Simulation summary

MgVGe (P4/nmm) / r2SCAN meta-GGA / nearest-neighbour bond length d(V–Ge) 2.58 Å / nearest-neighbour bond length d(Mg–Ge) 2.76 Å
Pd$_{6}$Ca$_{2}$Ge (#166) / r2SCAN meta-GGA / nearest-neighbour bond length d(Pd–Ge) 2.43 Å / nearest-neighbour bond length d(Ca–Pd) 2.95 Å
C13H9CoNO5 (Imma) / r²SCAN+rVV10 / nearest-neighbour bond length d(H–C) 1.08 Å / nearest-neighbour bond length d(C–O) 1.26 Å / nearest-neighbour bond length d(N–O) 1.33 Å / nearest-neighbour C–C distance 1.38 Å / nearest-neighbour bond length d(Co–O) 2.04 Å
Zn$_{3}$Sr (#63) / r2SCAN meta-GGA / nearest-neighbour Zn–Zn distance 2.50 Å / nearest-neighbour bond length d(Sr–Zn) 3.17 Å
VTi$_{2}$O$_{5}$ (#15) / r²SCAN+U / nearest-neighbour bond length d(Ti–O) 1.83 Å / nearest-neighbour bond length d(V–O) 2.08 Å
Al$_{3}$DySrO$_{7}$ (#35) / r2SCAN meta-GGA / nearest-neighbour bond length d(Al–O) 1.72 Å / nearest-neighbour bond length d(Dy–O) 2.25 Å / nearest-neighbour bond length d(Sr–O) 2.52 Å
In$_{5}$AgSr (#123) / r2SCAN meta-GGA / nearest-neighbour bond length d(Ag–In) 2.90 Å / nearest-neighbour In–In distance 3.09 Å / nearest-neighbour bond length d(Sr–In) 3.34 Å
Au$_{2}$NiLa$_{6}$ (#14) / r2SCAN meta-GGA / nearest-neighbour bond length d(La–Ni) 2.70 Å / nearest-neighbour bond length d(La–Au) 3.07 Å
VBa$_{3}$BS$_{7}$ (#62) / r²SCAN+rVV10 / nearest-neighbour bond length d(B–S) 1.82 Å / nearest-neighbour bond length d(V–S) 2.12 Å / nearest-neighbour bond length d(Ba–S) 3.07 Å
RhHf$_{4}$N$_{2}$ (#63) / r2SCAN meta-GGA / nearest-neighbour bond length d(Hf–N) 2.23 Å / nearest-neighbour bond length d(Hf–Rh) 2.60 Å
NpSrCs$_{2}$O$_{6}$ (#225) / r2SCAN meta-GGA / nearest-neighbour bond length d(Np–O) 1.99 Å / nearest-neighbour bond length d(Sr–O) 2.53 Å / nearest-neighbour bond length d(Cs–O) 3.21 Å
Ca$_{2}$K$_{2}$CsCl$_{7}$ (#139) / r²SCAN+rVV10 / nearest-neighbour bond length d(Ca–Cl) 2.64 Å / nearest-neighbour bond length d(K–Cl) 3.01 Å / nearest-neighbour bond length d(Cs–Cl) 3.76 Å
Co$_{4}$MgO$_{8}$ (#12) / r²SCAN+U / nearest-neighbour bond length d(Co–O) 1.87 Å / nearest-neighbour bond length d(Mg–O) 2.07 Å
Sn$_{3}$MgTe$_{4}$ (#123) / r²SCAN+rVV10 / nearest-neighbour bond length d(Mg–Te) 2.97 Å / nearest-neighbour bond length d(Sn–Te) 3.06 Å
Na2TiV2Se6 (P-1) / r2SCAN meta-GGA / nearest-neighbour bond length d(V–Se) 2.47 Å / nearest-neighbour bond length d(Ti–Se) 2.54 Å / nearest-neighbour bond length d(Na–Se) 2.93 Å
Al$_{3}$Mg$_{2}$B$_{10}$ (#191) / r2SCAN meta-GGA / nearest-neighbour B–B distance 1.74 Å / nearest-neighbour bond length d(Al–B) 2.32 Å / nearest-neighbour bond length d(Mg–B) 2.49 Å